r²SCAN+D3(BJ) gives monoclinic Ga<sub>4</sub>Sn<sub>3</sub>GeSe<sub>4</sub> [#8] a mean density of states in a window of roughly ±0.4 eV centred on E<sub>F</sub> of 0.175 states/eV per atom.
PBEsol gives monoclinic Cd<sub>3</sub>ZnS<sub>3</sub>Te [#6] (+1% (010) biaxial strain, out-of-plane dimension fixed) a theoretical VBM–CBM gap of 0.64 eV.